Relaxed structures from a DFT study of the reaction SiH3CH3* → CH3* + SiH3* on Si-terminated tetragonal MoSi2(112) precovered with 5.6 I per nm²

They can include metastable forms and reference structures, such as a clean host or a free molecule. Learned potentials proposed many of the starting structures, and made any amorphous part.

A slab (I7Mo24Si60), relaxed in rev-vdW-DF2 with the first 48 atoms held:
91
Lattice="12.8556 0 0 -3.222 9.6417 0 0 0 25" pbc="T T F"
Si 3.178 3.18 6
Si 9.606 3.18 6
Si -0.039 6.394 6
Si 6.389 6.394 6
Si 3.172 9.608 6
Si 9.6 9.608 6
Si 5.609 2.397 6.673
Si 12.036 2.397 6.673
Si 2.392 5.611 6.673
Si 8.82 5.611 6.673
Si -0.825 8.825 6.673
Si 5.603 8.825 6.673
Mo 1.581 1.583 7.321
Mo 8.009 1.583 7.321
Mo 4.793 4.797 7.321
Mo 11.22 4.797 7.321
Mo 1.576 8.011 7.321
Mo 8.004 8.011 7.321
Si 3.982 0.769 7.968
Si 10.41 0.769 7.968
Si 0.765 3.983 7.968
Si 7.193 3.983 7.968
Si 3.977 7.197 7.968
Si 10.404 7.197 7.968
Si 3.196 3.199 8.641
Si 9.624 3.199 8.641
Si -0.02 6.413 8.641
Si 6.407 6.413 8.641
Si 3.191 9.627 8.641
Si 9.619 9.627 8.641
Mo 5.597 2.385 9.289
Mo 12.024 2.385 9.289
Mo 2.38 5.599 9.289
Mo 8.808 5.599 9.289
Mo -0.836 8.813 9.289
Mo 5.591 8.813 9.289
Si 1.57 1.571 9.937
Si 7.997 1.571 9.937
Si 4.781 4.785 9.937
Si 11.209 4.785 9.937
Si 1.564 7.999 9.937
Si 7.992 7.999 9.937
Si 4 0.787 10.609
Si 10.428 0.787 10.609
Si 0.784 4.001 10.609
Si 7.212 4.001 10.609
Si 3.995 7.215 10.609
Si 10.423 7.215 10.609
Mo 3.204 3.177 11.268
Mo 9.62 3.2 11.255
Mo -0.016 6.415 11.29
Mo 6.404 6.399 11.264
Mo 3.17 9.625 11.256
Mo 9.623 9.628 11.258
Si 5.586 2.397 11.903
Si 12.041 2.412 11.863
Si 8.827 5.607 11.856
Si -0.812 8.841 11.873
Si 5.605 8.824 11.861
Si 2.376 5.607 11.989
Si 8.062 1.589 12.607
Si 4.866 4.774 12.562
Si 1.558 1.586 12.742
Si 7.987 8.004 12.7
Si 11.189 4.787 12.782
Si 1.625 8.033 12.766
Mo 10.426 0.793 13.117
Mo 4.067 7.219 13.141
Mo 10.382 7.227 13.114
Mo 0.752 3.954 13.167
Mo 7.256 4.014 13.151
Mo 4.003 0.842 13.308
Si 3.122 3.21 13.819
Si -0.177 6.641 13.797
Si 3.286 9.508 13.819
Si 9.518 9.587 13.834
Si 9.607 3.139 13.851
Si 6.436 6.357 13.86
Si 6.122 2.155 14.376
Si 12.057 2.353 14.471
Si 8.934 5.604 14.476
Si 5.886 8.714 14.467
Si -1.073 8.998 14.488
Si 3.686 5.393 14.748
I 0.77 5.335 15.754
I 4.582 1.177 16.246
I 12.016 2.186 16.982
I 8.904 5.399 16.971
I -1.352 8.642 16.981
I 5.784 8.917 16.952
I 4.531 5.062 17.085
